DFT results

oxygen on the (111) face of rhodium after a 1-langmuir dose of O2 at 300 K was studied in kinetic Monte Carlo on PET-MAD (a learned potential), where its surface coverage of O atoms equals 0.30 ML.
Within kinetic Monte Carlo on r2SCAN (our DFT code), O_ads on Au(111) covered with one monolayer of Pd and then dosed with 1000 L of O2 at 480 K is found to have a surface coverage of O atoms of 0.24 ML.
O_ads on Pt(111) covered with one monolayer of Ru and then dosed with 300 L of O2 at 600 K was studied in kinetic Monte Carlo on PET-MAD (a learned potential), where its surface coverage of O atoms equals 0.89 ML.
Within kinetic Monte Carlo on BEEF-vdW (VASP), oxygen on the (0001) face of zirconium after a 1-langmuir dose of O2 at 300 K is found to have a surface coverage of O atoms of 0.33 ML.
oxygen on W(110), after 4 L of O2 at 200 K was studied in kinetic Monte Carlo on the mean of r2SCAN and BEEF-vdW, where its surface coverage of O atoms equals 0.63 ML.
Within kinetic Monte Carlo on the mean of r2SCAN and BEEF-vdW, O_ads on Ir(111) covered with one monolayer of Pt and then dosed with 10 L of O2 at 450 K is found to have a surface coverage of O atoms of 0.00 ML.
Within kinetic Monte Carlo on BEEF-vdW (VASP), oxygen on Ru(0001), after 3 L of O2 at 350 K is found to have a surface coverage of O atoms of 0.46 ML.
Within kinetic Monte Carlo on PET-MAD (a learned potential), O/Pt(111) at +2% strain after exposure to 300 L of O2 at 600 K is found to have a surface coverage of O atoms of 0.58 ML.
Within kinetic Monte Carlo on the mean of r2SCAN and BEEF-vdW, oxygen on a monolayer of Mo on W(110), after 30 L of O2 at 400 K is found to have a surface coverage of O atoms of 0.79 ML.
oxygen on Nb(110), after 3 L of O2 at 350 K was studied in kinetic Monte Carlo on PET-MAD (a learned potential), where its surface coverage of O atoms equals 0.59 ML.
oxygen on the (0001) face of rhenium after a 1000-langmuir dose of O2 at 450 K was studied in kinetic Monte Carlo on r2SCAN (VASP), where its surface coverage of O atoms equals 0.72 ML.
oxygen on Ir(111), after 10 L of O2 at 450 K was studied in kinetic Monte Carlo on the mean of r2SCAN and BEEF-vdW, where its surface coverage of O atoms equals 0.42 ML.
oxygen on Mo(110), after 1 L of O2 at 600 K was studied in kinetic Monte Carlo on PET-MAD (a learned potential), where its surface coverage of O atoms equals 0.26 ML.
oxygen on the (111) face of silver after a 1000-langmuir dose of O2 at 250 K was studied in kinetic Monte Carlo on the mean of r2SCAN and BEEF-vdW (remark: a saddle wasn't confirmed), where its surface coverage of O atoms equals 0.00 ML.
oxygen on the (0001) face of cobalt after a 30-langmuir dose of O2 at 400 K was studied in kinetic Monte Carlo on r2SCAN (our DFT code), where its surface coverage of O atoms equals 0.34 ML.
O_ads on Ru(0001) covered with one monolayer of Pd and then dosed with 100 L of O2 at 300 K was studied in kinetic Monte Carlo on BEEF-vdW (VASP), where its surface coverage of O atoms equals 0.00 ML.
O_ads on Ir(111) covered with one monolayer of Rh and then dosed with 1000 L of O2 at 250 K was studied in kinetic Monte Carlo on PET-MAD (a learned potential), where its surface coverage of O atoms equals 0.77 ML.